Task: estimate the r2SCAN+rVV10 result for ordered BaPdGa₀.₅Al₀.₅ in Ibam.
Answer: unscreened plasma energy of free electrons 4.12 eV, least unscreened plasma energy over polarisations 1.74 eV, lowest plasmon 8.25 eV, plasmonic quality −ε1/ε2 at 633 nm 0.47, sunlight absorbed by an opaque piece 35 % and daylight through a 10 nm film 32 %

Q: What does r2SCAN+rVV10 give for IrTe8I5 in P-1?
A: The formation energy is -0.2 eV/atom.

Q: What does r2SCAN+rVV10 give for ZnSnSb₂ (zinc tin antimonide) in P4̄m2?
A: The states at the Fermi level is 0.020 per eV per atom.

Task: estimate the r2SCAN+rVV10 result for ordered Cs₀.₅Na₀.₅AgCl₂ in I222.
Answer: energy above hull 65 meV/atom, cohesive energy 3.09 eV/atom and density 3.73 g/cm³

Task: estimate the r2SCAN result for PbBe₂(PO₄)₂ in P2₁/c.
Answer: formation energy -2.5 eV/atom

Q: What does r2SCAN+rVV10 give for Rb₃InNp₃S₈ (rubidium indium neptunium sulfide) in R3̄m?
A: The site moments (Np) is 3.43 μB.

Q: What does r2SCAN+rVV10 give for C14H18Cl2N2PdS2 in P21/c?
A: The electrons per atom (filled shells, N 2p) is 3.9, the band centre from the valence band top (filled shells, N 2p) is -7.05 eV, the electrons per atom (filled shells, H 1s) is 0.6, the band centre from the valence band top (filled shells, H 1s) is -6.43 eV, the electrons per atom (filled shells, Pd 4d) is 8.8 and the band centre from the valence band top (filled shells, Pd 4d) is -2.09 eV.

Q: What does r2SCAN give for La3Mg3Ru2 in C2/m?
A: The elastic constant (C46) is -2.7 GPa.

Q: What does r2SCAN give for intermetallic Pt₇In in Fm3̄m?
A: The nearest neighbours (Pt–In) is 2.81 Å and the nearest neighbours (Pt–Pt) is 2.81 Å.

Task: estimate the r2SCAN+U result for Mn₈PoO₁₆ in P1̄.
Answer: field gradient Vzz (Po) -337 ×10²¹ V/m² and field gradient's asymmetry (Po) 0.02

Q: What does r2SCAN give for SrAu2InGa in I-4m2 (remark: metallic, and in good metals electrons carry most of the heat)?
A: The bulk over shear modulus is 3.71, the longitudinal sound speed is 3.18 km/s, the transverse sound speed is 1.41 km/s, the mean sound speed is 1.60 km/s, the Debye temperature is 166 K and the minimum lattice thermal conductivity is 0.41 W/(m K).

Q: What does r2SCAN+rVV10 give for Rb₂TlAgCl₆ (rubidium thallium silver chloride) in P2₁/c?
A: The mean Bader basin volume (Rb) is 28.3 Å³, the mean Bader basin volume (Tl) is 17.9 Å³, the mean Bader basin volume (Ag) is 17.9 Å³ and the mean Bader basin volume (Cl) is 31.1 Å³.

Task: estimate the HSE06 result for Tl₂Bi₂SnS₆ (thallium bismuth tin sulfide) in P3̄1m.
Answer: computed least direct gap 1.17 eV, computed band gap with spin-orbit coupling 0.42 eV and computed least direct gap with spin-orbit coupling 0.81 eV

Q: What does HSE06 give for KHgMn₂Cl₈ (potassium mercury manganese chloride) in P1̄?
A: The computed band gap is 0.0 eV.

Task: estimate the r2SCAN+U result for Cu₅FeO₈ (copper iron oxide) in F4̄3m.
Answer: energy above hull 11 meV/atom and density 5.93 g/cm³

Task: estimate the r2SCAN+rVV10 result for Cs2CuI2Br4 in I4/mmm.
Answer: site moments (Cu) 0.44 μB and site moments (Br) 0.10 μB

Q: What does HSE06 give for PbMo₂O₅(SeO₃)₂ in P1̄?
A: The computed band gap is 3.3 eV.

Task: estimate the r2SCAN result for CuV₄S₈ (copper vanadium sulfide) in F4̄3m.
Answer: mean Bader charge (Cu) 0.64 e, mean Bader charge (V) 1.57 e and mean Bader charge (S) -0.86 e

Task: estimate the r2SCAN result for NbRh5 in Cmmm.
Answer: elastic constant (C44) 182 GPa, elastic constant (C55) 190 GPa and elastic constant (C66) 178 GPa

Task: estimate the r2SCAN+rVV10 result for Bi₁₁Sb (bismuth antimonide) in Cm.
Answer: electrons per atom (filled shells, Sb 5p) 3.2 and band centre from the Fermi level (filled shells, Sb 5p) -2.80 eV

Task: estimate the HSE06 result for (NH₄)₂CrCl₆ in Fm3̄m.
Answer: computed least direct gap 1.25 eV

Task: estimate the r2SCAN result for intermetallic Mg₄Cu₃Ag in P4/mmm.
Answer: states at the Fermi level per eV per atom of its element (Cu 3d) 0.054 and states at the Fermi level per eV per atom of its element (Ag 4d) 0.027

Task: estimate the r2SCAN+rVV10 result for Tl₃NbSe₄ (thallium niobium selenide) in I4̄3m.
Answer: electrons per atom (filled shells, Tl 6s) 1.9, band centre from the valence band top (filled shells, Tl 6s) -4.01 eV, electrons per atom (filled shells, Tl 6p) 1.0, electrons per atom (filled shells, Nb 4d) 3.9, electrons per atom (filled shells, Se 4p) 4.4 and band centre from the valence band top (filled shells, Se 4p) -1.65 eV

Q: What does r2SCAN+rVV10 give for La₂Au₂Sb (lanthanum gold antimonide) in P4/mbm?
A: The interband ε2 (0.5 eV) is 34, the interband ε2 (0.75 eV) is 33, the interband ε2 (1 eV) is 42, the interband ε2 (1.25 eV) is 31, the interband ε2 (1.5 eV) is 23 and the interband ε2 (2 eV) is 17.

Task: estimate the r2SCAN+U result for CrSiO₂ in P2/c.
Answer: mean Bader basin volume (Cr) 7.4 Å³, mean Bader basin volume (Si) 13.6 Å³ and mean Bader basin volume (O) 10.8 Å³

Task: estimate the r2SCAN result for Na₃NdEr₂S₆ (sodium neodymium erbium sulfide) in C2/m.
Answer: electrons per atom (filled shells, Nd 5d) 1.8, electrons per atom (filled shells, Er 5d) 1.8, electrons per atom (filled shells, S 3p) 4.9 and band centre from the valence band top (filled shells, S 3p) -1.50 eV

Q: What does r2SCAN with spin–orbit coupling give for CsKCuSb (cesium potassium copper antimonide) in Cmcm?
A: The valence spin splitting is 0.00 meV, the valence spin splitting coefficient α is 0.00 eV Å, the conduction spin splitting is 0.00 meV and the conduction spin splitting coefficient α is 0.00 eV Å.

Task: estimate the r2SCAN+rVV10 result for the 121Sb Mössbauer resonance in anti-Ruddlesden-Popper Ca₄Sb₂O.
Answer: isomer shift against InSb (Sb) 1.82 mm/s, quadrupole coupling (Sb) 1.26 mm/s, field gradient Vzz (Sb) -2.88 ×10²¹ V/m² and field gradient's asymmetry (Sb) 0.00

Task: estimate the r2SCAN+rVV10 result for Tl₂GeS₃ in C2/m.
Answer: field gradient Vzz (Ge) -6.52 ×10²¹ V/m², field gradient's asymmetry (Ge) 0.64, quadrupole coupling size (Ge) 30.9 MHz and highest NQR line (Ge) 4.97 MHz

Q: What does r2SCAN+rVV10 give for ordered LaSe₀.₅S₀.₅ in P4/mmm?
A: The plasma frequency is 5.58 eV, the rms Fermi velocity is 7.13 ×10⁵ m/s, the resistivity times mean free path is 12.1 ×10⁻¹⁶ Ω m², the lowest plasma frequency is 5.52 eV, the highest plasma frequency is 5.68 eV and the resistivity times mean free path along best axis is 11.9 ×10⁻¹⁶ Ω m².

Q: What does HSE06 give for RbMnTiSe₃ (rubidium manganese titanium selenide) in P2₁/m?
A: The computed least direct gap is 1.64 eV.

Task: estimate the r2SCAN result for intermetallic Co₆NiRh in P6̄m2.
Answer: elastic constant (C11) 343 GPa, elastic constant (C12) 204 GPa, elastic constant (C13) 134 GPa, elastic constant (C33) 423 GPa and elastic constant (C44) 88.6 GPa